Compound, Symmetry, Theory, Remark, ScCoC₂–LuCoC₂ mixing energy (Amm2 endmembers as reference) [meV atom⁻¹]
lutetium scandium cobalt carbide (LuSc₂Co₃C₆), C2, DFT (LDA), doubtful: it includes the strain energy of another functional's geometry, 6.980